First-principles data

cubic Pt (platinum) (No. 225), stretched along [111], otherwise unconstrained by r2SCAN (remark: a lower, probably false magnetic state was set aside; past the first instability in r2SCAN) -> distance between the Pt-Pt neighbours that the load stretches most (at 5% tensile strain) 2.864 Å, distance between the Pt-Pt neighbours that the load stretches most (at 7.5% tensile strain) 2.906 Å, distance between the Pt-Pt neighbours that the load stretches most (at 10% tensile strain) 2.950 Å, distance between the Pt-Pt neighbours that the load stretches most (at 12.5% tensile strain) 2.995 Å, distance between the Pt-Pt neighbours that the load stretches most (at 15% tensile strain) 3.041 Å, distance between the Pt-Pt neighbours that the load stretches most (at 17.5% tensile strain) 3.087 Å
cubic Al (aluminum) (No. 225), atomic oxygen adsorbed on the (111) surface, unreconstructed vicinal (332), close-packed B-type steps (triangular microfacet), terrace width 13.1 Å, one O per 8.5 Å of step length, O in an fcc site at the step, bound to 2 terrace and 1 step-foot Al by r²SCAN+rVV10 on rescaled PBEsol geometries (remark: not checked against measurements) -> energy relative to its best terrace site 0.14 eV
adsorbate-free Ta(110), F atom (in C4F2; bonded to C; F-C 1.35 Å) of reacted hexafluorobutadiene (split into 4 × F (on Ta) and C4F2 (on Ta)), adsorption density 0.81 nm⁻² by RPBE ΔSCF on r²SCAN+rVV10 geometries (remark: its lab check passed, but had no case like this; other products may be lower) -> core-level F 1s binding energy (from the Fermi level, calibrated to one measured line) 685.91 eV
cleavage of the Si–Si bond in the Si cluster model SiH<sub>2</sub>F-SiH<sub>3</sub> by aqueous NH<sub>2</sub>O⁻, 3 added explicit waters, c(etchant) = 1 mol/L, along the associative path by r²SCAN-D4/SMD//B3LYP-D4 (remark: this method missed its lab check; the change with temperature is unreliable; rough, as its top isn't a saddle) -> log10 of the Eyring rate per bond in s⁻¹ (80 °C, 1 mol/L of etchant) 2.3
O vacancy near the SiO<sub>2</sub> interface on the polar faces of 4H-SiC (model 3), 1.9 Å into the amorphous SiO2 from interface 1, the Si face, (0001), of 4H-SiC against SiO2, total charge 0, reaction: Si-Si + H2 → Si-H + H-Si by RPBE + transition-state theory with a kT/h prefactor (remark: one path at one site in one model; the reactants have a lower arrangement; not checked against measurements) -> log10 of the zero-point-corrected forward rate per second (at 125 °C) -9.7, log10 of the zero-point-corrected forward rate per second (at 400 °C) -0.2
monoclinic ZrO2 (P21/c), F on O's site next to Sc on Zr's site, charge +1, spin 1/2, on the O site with 3 Zr at a mean 2.09 Å, about C1 symmetry, nucleus: Zr with 7 O at 2.05 to 2.24 Å, 2.19 Å from the atom with the most spin by PBEsol on HSE06 geometries -> quadrupole coupling eQVzz/h of ⁹¹Zr -20.6 MHz, net spin on the atom (in its Voronoi cell) -0.012 electrons
the aqueous cleavage of the Si-O bond of Si(C2H5)(CH3)2-OSiH3 (a cluster model of a silylated oxide or low-k film) by HF2⁻, 3 further explicit waters, etchant at 1 mol/L, an alternative to the lowest path found, direct path with no adduct by r²SCAN-D4/SMD//B3LYP-D4 (remark: this method missed its lab check) -> Gibbs energy barrier at 25 °C (largest rise from the reactants or any minimum reached first) 90.7 kJ/mol
β-Si<sub>3</sub>N<sub>4</sub>(0001) with 6.0 NH<sub>2</sub>/nm² and 6.0 NH/nm², band of the Si-N stretch of NH2 bonded to Hf and Si (the higher in wavenumber of 2 such; one mode per cell) at the reacting site after the step N-H* + N-Hf(NH2)3* → (N)2Hf(NH2)2* + NH3 (earlier: HfCl4 binds at N-H and loses Cl as HCl, then NH3 replaces the grafted group's Cl with NH2, releasing HCl (three times)), 1.5 nm² supercell by PBEsol (remark: not checked against measurements; the product may have lower forms; rough, from few k-points) -> infrared intensity (per cell, summed over both in-plane directions) 93 km/mol
(110) MgF<sub>2</sub> surface, ligand transfer F* + SiBr4 → Br* + SiFBr3, which hands Br to a top Mg atom (originally bonded to 5 F), surface unit cell of 1.58 nm² by ωB97M-V//r²SCAN+rVV10 (remark: not checked against measurements; the ligand ends on another atom) -> reaction energy (from the most strongly bound state found to the separated products) 1.00 eV
hexagonal HfB<sub>2</sub> (hafnium diboride) (No. 191), Cr interstitial defect by optB86b-vdW on r²SCAN geometries (remark: not checked against measurements; may not be converged with the cell's size; it pushes an atom of B off its site) -> solution energy (against bulk Cr) 9.87 eV
otherwise H-saturated Si(110) surface, band of the Si-H stretch of SiH bonded to Ge and two Si (one mode per cell) beside the reacting site before the step Si2H6(g) → Si2H5* + H* (at two bonded surface atoms (bare Ge and bare Ge)), 1.3 nm² supercell by PBEsol -> harmonic wavenumber 2061 cm-1
hydroxylated, reconstructed tetragonal SrTiO<sub>3</sub>(001) with a SrO termination, twofold Sr-bridging OH and lattice OH, following replacement of 0.8 OH per nm² by Cl, surface unit cell of 1.21 nm² by HSE06//r²SCAN+rVV10 -> highest occupied level of the slab's upper half (relative to vacuum) -6.38 eV, lowest unoccupied level of the slab's upper half (relative to vacuum) -2.69 eV
MgZnO<sub>2</sub> (Pmc21) with 12.5% of the Mg sites occupied by Al (2.6×10²¹ cm⁻³), ordered alloy, neutral dopants in a periodic supercell, undoped r2SCAN lattice parameters, without SOC by TASK on r²SCAN geometries (remark: the same calculation in HSE06 missed its lab check) -> optical effective mass along a (undoped host with as many electrons in rigid bands) 0.585 m_e, optical effective mass along b (undoped host with as many electrons in rigid bands) 0.621 m_e, optical effective mass along c (undoped host with as many electrons in rigid bands) 0.593 m_e
adsorbate-free Ru(0001), band of the antisymmetric deformation of CH3 bonded to N (mixed with the umbrella of CH3 bonded to N; the higher in wavenumber of 2 such; 2 modes per cell) at the reacting site after the step SiMe3* → SiMe2* + Me* (earlier: SiMe3(NMe2) dissociates at its bond to NMe2), 1.0 nm² supercell by r²SCAN+rVV10 (remark: not checked against measurements; the product may have lower forms) -> infrared intensity (per cell, field normal to the surface) 4.5 km/mol
a-InGaO (In:Ga = 1:5), Ga atom (bonded to 4 O at 1.79 to 1.92 Å), defect-free, melt-quenched sample 3 by r2SCAN (remark: such values missed their lab check; a learned potential made the glass) -> quadrupole coupling C_Q of ⁷¹Ga 14.3 MHz, field-gradient asymmetry η 0.58
missing oxygen atom in amorphous In-Mg oxide with an In-to-Mg atomic ratio of 5:1, avg. over sites by r2SCAN (remark: a learned potential made the glass; not checked against measurements) -> lowest single-hop barrier (charge +2, the vacancy moves) 0.58 eV
IrSi (Pnma), Li migration by the vacancy mechanism, on Si's site, paired with a vacancy of Si, axes b < a < c by r2SCAN (remark: not checked against measurements) -> solute-vacancy binding energy (positive if they attract) 0.20 eV
P at the CSL interface of Ir(111) with two graphene layers, substituting for Ir 1.7 Å from the interface plane, one solute atom per 0.83 nm², matched at 13:16 surface cells, rotated by 13.9°, graphene strained by -0.5% and -0.5% by r²SCAN+rVV10 (remark: not checked against measurements; an idealized interface, with no sites tried inside the graphene) -> segregation energy from a substitutional site in bulk Ir (negative if bound) -1.76 eV
non-crystalline Al<sub>2</sub>O<sub>3</sub> layer over a non-crystalline InGaZnO<sub>4</sub> underlayer, Ga atom (bonded to 5 O at 1.85 to 2.03 Å; 3.6 Å from the defect's centre; 2.3 Å into the amorphous InGaZnO4 from the interface) at Sn on Ga's site with added H (charge +2; 1.1 Å into the amorphous InGaZnO4 from the interface) in a stack by HSE06 ΔSCF (remark: atoms' shifts narrowly missed their lab check; one small model of the interface; includes a wider rearrangement of the stack) -> core-level Ga 2p binding-energy shift (relative to the mean line inside the amorphous InGaZnO4 without the defect) 0.29 eV
TaC (Fm-3m), free-standing 1.12 nm thick (100) film, 5 atomic layers, 300 K, current along [011] by r2SCAN (remark: not checked against measurements) -> ballistic conductance per width (Fermi level shifted by -0.2 eV) 14.5 G₀/nm, ballistic conductance per width (Fermi level shifted by -0.1 eV) 14.7 G₀/nm, ballistic conductance per width (Fermi level shifted by +0.1 eV) 15.1 G₀/nm, ballistic conductance per width (Fermi level shifted by +0.2 eV) 15.3 G₀/nm
hexagonal VSi<sub>2</sub> (vanadium disilicide) (No. 180), C40-type structure, fully relaxed shear deformation in the (11-21)[-12-1-3] system by RPBE -> true shear stress (at 21% shear strain) 20.1 GPa, true shear stress (at 24.5% shear strain) 19.5 GPa
cubic TiC (titanium carbide) (No. 225), germanium impurity atoms dissolved, chemical potentials bounded by the elemental phases or spontaneous vacancy formation, competing compounds not considered by optB86b-vdW on r²SCAN geometries (remark: the same calculation in r2SCAN missed its lab check) -> equilibrium activation energy of diffusion by C vacancies, from its most stable site (Ti-rich) 2.57 eV, equilibrium activation energy of diffusion by C vacancies, from its most stable site (C-rich) 3.43 eV
substitutionally Nb-doped MgZnO<sub>2</sub> (Pmc21), Nb_Mg on 3.12% of the Mg sites, 6.6×10²⁰ cm⁻³, ordered alloy, neutral dopants in a periodic supercell, undoped r2SCAN lattice parameters, without SOC by r2SCAN (remark: not checked against measurements) -> mean energy of the minority-spin Nb d level in the conduction band (above the valence band edge) 5.47 eV, bottom of the minority-spin Nb d level in the conduction band (above the valence band edge) 5.17 eV, top of the minority-spin Nb d level in the conduction band (above the valence band edge) 5.84 eV, filling of the minority-spin Nb d level in the conduction band 0.0 %, share on Nb of the minority-spin Nb d level in the conduction band 55 %
cubic Ir (iridium) (No. 225), interstitial N paired with Mn substituting for Ir, supercell: 108 sites, separation: 1.80 Å, shared host neighbors: none, Ir neighbors of N: 3 by r2SCAN (remark: not checked against measurements; the functionals find different magnetic states) -> binding energy (positive if they attract) 0.557 eV
tetragonal CuAl<sub>2</sub> (copper dialuminide) (No. 140), isolated 0.75 nm thick (101) slab, atomic layers: 12, termination: Al on Cu (both surfaces), as-cut outer layer spacing: 0.34 Å, adsorbate: N (ordered, top surface), coverage: 4.3 atoms/nm², temperature: 300 K, current direction: [010] by r2SCAN (remark: not checked against measurements; partly reconstructed from the ideal cut) -> ballistic conductance per width 4.18 G₀/nm, ballistic conductance per cross-sectional area 0.433 ×10¹⁵ S/m², ratio to the bulk's ballistic conductance per area 0.466, ratio to the bulk's conductivity (at the same constant relaxation time) 0.295, ratio to the clean film's ballistic conductance (along the same crystal direction) 0.644
hydroxylated α-Al<sub>2</sub>O<sub>3</sub>(1-102) (4.1 terminal OH/nm², 4.1 bridging OH/nm²), band of the symmetric Si-C stretch of CH3 bonded to Si (one mode per cell) at the reacting site after the step O-H* + SiMe3(NMe2) → O-SiMe3* + HNMe2, 1.2 nm² supercell by PBEsol (remark: not checked against measurements; the product may have lower forms; rough, from few k-points) -> infrared intensity (per cell, summed over both in-plane directions) 38 km/mol
monoclinic HfO2 (P21/c), Al on Hf's site next to a vacancy of O, on the O site with 3 Hf neighbours at a mean 2.08 Å, net spin 0 μB at charge +1 and 1 μB at charge 0 by r2SCAN (remark: the host also self-traps holes; such values missed their lab check) -> emission width at 0 K (hole capture at charge 0) 0.49 eV
4H-silicon carbide, complex of Mg at the Si position and Si on the C site, 4H polytype, charge -1, C3v symmetry, local vibrational mode: the 3rd highest of 4, 2-fold degenerate, in a phonon gap by r2SCAN -> share of the mode's kinetic energy (on a Si 2.62 Å from the defect's Mg, the lower in share of 2 such) 0.04, share of the mode's kinetic energy (on a Si 2.63 Å from the defect's Mg) 0.03
ZrSiO4 (I41/amd), La on Zr's site next to La on Zr's site, charge -1, spin 1/2, about Cs symmetry, nucleus: O with 1 Si at 1.61 Å, 1 Zr at 2.09 Å and 1 La at 2.49 Å, 4.53 Å from the atom with the most spin by PBEsol on HSE06 geometries -> isotropic ¹⁷O hyperfine coupling a -2.57 MHz, axial ¹⁷O hyperfine coupling b (A∥ = a + 2b) -11.2 MHz, quadrupole coupling eQVzz/h of ¹⁷O -2.74 MHz, net spin on the atom (in its Voronoi cell) 0.069 electrons
wurtzite gallium nitride, complex of Li at the Ga position and O at the N position, charge +1, spin 1, about C1 symmetry, nucleus: Ga with 4 N at 1.93 to 1.95 Å, 1.95 Å from the atom with the most spin, the 2nd highest in isotropic coupling's size of 3 such by r²SCAN on HSE06 geometries -> quadrupole coupling eQVzz/h of ⁶⁹Ga 12.2 MHz, net spin on the atom (in its Voronoi cell) -0.006 electrons
paraguanajuatite (bismuth(III) selenide), N interstitial defect, μ<sub>i</sub> = μ<sub>i</sub>(pure element) for every species by rev-vdW-DF2 with HSE06 band edges (remark: a lower state may be missing; not checked against measurements) -> formation energy with Fermi level in mid gap 2.78 eV, most stable charge with Fermi level in mid gap -1 e
Si<sub>0.5</sub>Ge<sub>0.5</sub>(100) 2×1 with a single F bonded to each dimer atom, etch step (*Ge)GeF3 + HF(g) → *GeH + GeF4(g) (HF breaking the last Ge-Ge back bond; once the site has reacted with 2 F2), surface unit cell of 1.22 nm² by r²SCAN+rVV10 (remark: not checked against measurements; one random arrangement of the alloy) -> adsorption energy before reaction (negative if bound) -0.50 eV, reaction energy (from the separated reactants to the separated products) 0.44 eV, reaction energy (from the separated reactants to the adsorbed products, before desorption) -0.14 eV, desorption energy of the gaseous product 0.57 eV